Calculated properties

* La3LuO6 [Cm]: DFT (PBE) (remark: doubtful: it includes the strain energy of another functional's geometry) formation energy -3.30 eV per atom
* MnPtNi [P3m1]: DFT (PBEsol) (remark: not the ground state) formation energy 0.00 eV per atom